DFT results

We ran HSE06 on r2SCAN+rVV10 geometries on layered hexagonal AlN constrained to remain unbuckled with In/(total cations) = 8.33% and the dopants filling entire cation rows along the c direction (no applied stress or strain, modeled with an Al44In4N48 cell) (remark: this method missed its lab check) and found that its calculated E_gap (counting any defect levels) is 4.0 eV. When layered hexagonal AlN constrained to remain unbuckled with Sc/(total cations) = 50% and the dopants filling entire cation rows along the c direction (no applied stress or strain, modeled with an Al24Sc24N48 cell) is calculated with PBEsol (remark: the same calculation in HSE06 missed its lab check), the calculated E_gap (counting any defect levels) is 0.9 eV. When Gd-doped rocksalt Al0.75Sc0.25N with 4.17% of the cation sites substituted (stress-free, Al34Sc12Gd2N48 SQS supercell, one configuration) is calculated with HSE06 on r2SCAN+rVV10 geometries (remark: this method missed its lab check; 4f levels left out), the calculated E_gap (counting any defect levels) is 2.5 eV. When Al-substituted rutile TiO2 (16-f.u. supercell, 2 Al_Ti, 1 oxygen vacancy) (lowest-energy configuration found, (001) film under +1% biaxial strain, space group Cm) is calculated with DD-PBE0 on r2SCAN+rVV10 geometries (remark: not checked against measurements; the rutile cell can't hold a distortion that may lower it), the calculated E_gap is 3.3 eV. We ran HSE06 on r2SCAN+rVV10 geometries on P42/nmc-phase ZrO2 whose cation sites are 9.38% Mn and whose O sites are 4.69% vacant, the vacancies compensating the dopant (stress-free, Zr29Mn3O61 SQS supercell, one configuration) (remark: not checked against measurements; an electronic state is unsure) and found that its calculated E_gap (counting any defect levels) is 3.7 eV. We ran r2SCAN+rVV10 on Er-doped rocksalt AlN with 16.7% of the cation sites substituted (stress-free, Al40Er8N48 SQS supercell, one configuration) (remark: the same calculation in HSE06 missed its lab check; 4f levels left out) and found that its calculated E_gap (counting any defect levels) is 2.5 eV. When wurtzite GaN with 33.3% Sc on the cation sublattice, the Sc atoms occupying only every other basal plane (no applied stress or strain, modeled with a Ga32Sc16N48 cell) is calculated with LDA (remark: the same calculation in HSE06 missed its lab check), the calculated E_gap (counting any defect levels) is 2.5 eV. When silicon-doped monoclinic HfO2, S.G. P21/c, 6.25% cation-site doping, 1.56% of O sites vacant and uncompensated (stress-free, Hf30Si2O63 SQS supercell, one configuration) is calculated with PBEsol (remark: not checked against measurements), the calculated E_gap (counting any defect levels) is 2.8 eV. When polar orthorhombic (Pca21) HfO2 with Lu on 12.5% of the cation sites and Nb on 12.5% of the cation sites (stress-free, one quasi-random Hf24Lu4Nb4O64 cell) is calculated with HSE06 (remark: not checked against measurements), the calculated E_gap (counting any defect levels) is 4.7 eV. When Hf0.5Zr0.5O2:Mn (Pca2₁, 6.25% cation-site substitution, 3.12% of O sites vacant for charge balance) (stress-free, Hf15Zr15Mn2O62 SQS supercell, one configuration) is calculated with HSE06 on r2SCAN+rVV10 geometries (remark: not checked against measurements), the calculated E_gap (counting any defect levels) is 3.6 eV. We ran r2SCAN+rVV10 on P42/nmc-phase Hf0.5Zr0.5O2 with 6.25% Y cation substitution, charge-compensated by vacancies on 1.56% of O sites, plus uncompensated vacancies on another 3.12% of O sites (stress-free, Hf15Zr15Y2O61 SQS supercell, one configuration) (remark: not checked against measurements) and found that its calculated E_gap (counting any defect levels) is 1.3 eV. We ran HSE06 on r2SCAN+rVV10 geometries on multilayer MoSe2 with 5 layers in AbA-CaC-AbA-CaC-AbA registry (stacking order: bottom → top, anions: uppercase) (remark: not checked against measurements) and found that its calculated E_gap is 1.5 eV. When Al-doped m-HfO2 (P21/c), 6.25 cat% Al, with 1.56% compensating O vacancies (lattice-matched to the polar phase's (001) plane under +1% biaxial strain, own minimum-energy orientation, cation disorder from a single Hf30Al2O63 SQS) is calculated with LDA (remark: not checked against measurements), the calculated E_gap (counting any defect levels) is 3.9 eV. We ran LDA on wurtzite Al0.75Sc0.25N alloyed with B at 8.33% of the cation sites (film orientation (0001), -3% biaxial strain, Al32Sc12B4N48 simulation cell, one quasi-random structure) (remark: the same calculation in HSE06 missed its lab check) and found that its calculated E_gap (counting any defect levels) is 2.5 eV. We ran r2SCAN+rVV10 on layered hexagonal (held flat) AlN with La on 8.33% of the cation sites, with the dopants confined to every second basal plane (stress-free, Al44La4N48 cell) (remark: the same calculation in HSE06 missed its lab check) and found that its calculated E_gap (counting any defect levels) is 2.4 eV. We ran PBEsol on gadolinium and niobium co-doped ZrO2, monoclinic P21/c polymorph, 12.5% and 12.5% of cation sites respectively (stress-free, Zr24Gd4Nb4O64 SQS supercell, one configuration) (remark: not checked against measurements; 4f levels left out) and found that its calculated E_gap (counting any defect levels) is 2.9 eV.